Calculated properties

| compound | system | theory | remark | areal density of Sc(film)–Nb(electrode) contacts [per nm²] | d_min(Sc_film–Nb_electrode) [Å] | average Sc(film)–Nb(electrode) contact distance [Å] |
|---|---|---|---|---|---|---|
| shorted parallel-plate capacitor made of (0001)-oriented WZ Al0.86Sc0.14N and (111)-oriented, niobium-terminated NbN electrodes | 8-cation-layer film, minority cations ordered in zigzag chains, rocksalt NbN electrodes strained to the film lattice, monodomain with sharp interfaces, at the contact where P points away from the electrode | r²SCAN+rVV10 | not checked against measurements | 6.6 | 2.75 | 3.33 |